formula & case & method & remark & result \\
\hline
La2Hf2O7 with an amorphous structure & reaction Hf-O + NH3 → Hf-NH2 + H-O of one molecule with one Hf-O bond, at one 1.99 Å bond picked for a low product, with the attacked Hf bonded to 5 O, and the leaving O to 2 Hf and 2 La at angles of 95°, 124° and 127° to the bond, at the transition state & r²SCAN+rVV10 & a learned potential made the glass; other bonds change too; the attacked bond doesn't fully break; a higher saddle may lie on the way & imaginary vibrational frequency with the remaining glass atoms frozen 616 cm-1; distance between the attacked Hf and the leaving O 2.12 Å; Hf–N_mol distance at the attacked Hf 2.44 Å; distance of the transferred hydrogen atom from the molecule's nitrogen atom 1.30 Å; internuclear distance r from the migrating H to the leaving-group O 1.16 Å \\
BPSG (Si28B6P4O75 model, Si:B:P = 14:3:2) & reaction P=O + HCl → P(Cl)-OH of one molecule with one P=O bond, at one 1.45 Å bond picked for a low transition state and for a low product, with the attacked P bonded to 4 O, and the double bond's O to 1 P, at the transition state & r²SCAN+rVV10 & the glass is a bond-switching model & imaginary vibrational frequency with the remaining glass atoms frozen 574 cm-1; d(P–O) between the attacked P and the double bond's O 1.57 Å; P–Cl_mol distance at the attacked P 2.29 Å; distance of the transferred hydrogen atom from the molecule's chlorine atom 3.23 Å; length from the double bond's O to the transferred H 0.97 Å \\